DFT results

HSE06 predicts that Rh on Al's site in AlSb (F-43m) has a r_min(Rh–Sb), charge state q = 0 of 2.55 Å, a Rh off-site displacement, q = 0 of 0.28 Å, a r_min(Rh–Sb), charge state q = -1 of 2.56 Å, a Rh off-site displacement, q = -1 of 0.19 Å, a r_min(Rh–Sb), charge state q = -2 of 2.56 Å and a Rh off-site displacement, q = -2 of 0.22 Å.